DFT results

An ultrathin sheet of Sc3Sb3Se2STe6 was studied in r2SCAN (remark: doubtful: it includes the strain energy of another functional's geometry), where its energy of mixing from ScSbSeTe2 and ScSbSTe2 as such sheets equals 0.579 meV/atom.
Within LDA, the (11-20) rhombohedral Ag3Au surface [R-3m, rhombohedral] (5.8 Å thick) is found to have a work function of 4.52 eV.
Within r2SCAN, NaLiS2 [C2/m] is found to have a theoretical smallest direct gap of 2.071 eV.
A Ru_Nb center in monoclinic NbVAs2Cl2 [P2/m, monoclinic] (substitution level 1/4) was studied in MACE-MPA-0 (machine-learned potential), where its substitution energy equals 1.19 eV.
the (11-20) rhombohedral AlInPSb surface [R3m, rhombohedral] (6.5 Å thick) was studied in PBE, where its surface energy equals 0.57 J/m2.
Within PBE, the (11-20) hexagonal CoRh surface [P-6m2, hexagonal] (9.2 Å thick) is found to have a net moment of 1.33 μB/atom.
Within PET-MAD-S 1.6 (machine-learned potential), monoclinic InMgBa2SiGe [Cm, monoclinic] is found to have a shear modulus (Hill average) of 28.63 GPa, a Young's modulus (Hill average) of 68.96 GPa, a highest zone-centre vibration of the computed cell of 343.3 cm⁻¹ and an energy of mixing from Ba2MgInGe2 and Ba2MgInSi2 in the Pmm2 structure of -0.052 meV/atom.
An ultrathin sheet of VNb2Mo3S12 was studied in LDA (remark: doubtful: it includes the strain energy of another functional's geometry), where its energy of mixing from MoVS4 and MoNbS4 as such sheets equals 2.318 meV/atom.
The (001) surface of Ca3NAs [Pnma] (6.6 Å film) was studied in PBEsol, where its theoretical band gap equals 0.59 eV.
Within AM05, monoclinic ordered Ta0.5Nb0.5W [P2/m, monoclinic] is found to have a density of states within about 0.4 eV of the Fermi level of 0.681 states/eV per atom.
A S_O center in hexagonal Zr3O [P6322, hexagonal] (substitution level 1/6) was studied in WC, where its density of states within about 0.4 eV of the Fermi level equals 0.692 states/eV per atom.
An As_S center (next to 1 Cd and 3 Hg) in rhombohedral ordered Cd0.5Hg0.5S [R3m, rhombohedral] (substitution level 1/14) was studied in PBE+D3(BJ) (remark: doubtful: it includes the strain energy of another functional's geometry), where its substitution energy equals 1.78 eV.
triclinic Sn2ZnMg3Ge2N8 [P1, triclinic] was studied in PET-OMat-S (machine-learned potential), where its shear modulus (Hill average) equals 73.99 GPa, its Young's modulus (Hill average) equals 186.9 GPa, its highest zone-centre vibration of the computed cell equals 686.9 cm⁻¹, its energy of mixing from Zn2SnGeN4 and Mg2SnGeN4 in the Pc structure equals -3.424 meV/atom, its Poisson's ratio (Hill average) equals 0.263 and its longitudinal speed of sound in a polycrystal equals 6.777 km/s.
Within PBE, monoclinic Zn2Hg3SeTe4 [Cm, monoclinic] is found to have a lattice constant a of 23.45 Å, a lattice constant b of 4.493 Å, a lattice constant c of 6.398 Å, a density of 6.766 g/cm³, a mean distance to the nearest neighbour of 2.688 Å and a β of the conventional cell of 105.8 °.
monoclinic zinc metastannate [C2/m, monoclinic] was studied in SevenNet-l3i5 (machine-learned potential), where its energy of formation equals -1.51 eV/atom.
Cs3SbAsI9 [P3m1] was studied in r2SCAN, where its density equals 4.527 g/cm³, its mean distance to the nearest neighbour equals 3.163 Å, its lattice constant a equals 8.435 Å, its lattice constant c equals 10.34 Å, its mean distance from Sb to its 6 nearest neighbours equals 3.019 Å and its mean distance from As to its 6 nearest neighbours equals 2.905 Å.